- TaY3O7 (P-1, No. 2): r2SCAN meta-GGA bulk modulus 166 GPa
- TlK2RbBr4 (P2/m, No. 10): r²SCAN+rVV10 bulk modulus 18 GPa
- VAsTe4 (C2/m, No. 12): r²SCAN+rVV10 bulk modulus 31 GPa
- W2NbSi6 (C222, No. 21): r2SCAN meta-GGA bulk modulus 218 GPa
- Pt4Ni4Mo (I4/mmm, No. 139): r2SCAN meta-GGA bulk modulus 235 GPa
- BaAg2TiSe3S (P1): r²SCAN+rVV10 bulk modulus 40 GPa
- Nb5As4 (I4/m, No. 87): r2SCAN meta-GGA bulk modulus 116 GPa
- MnMo4Si3 (I4/mcm, No. 140): r2SCAN meta-GGA bulk modulus 229 GPa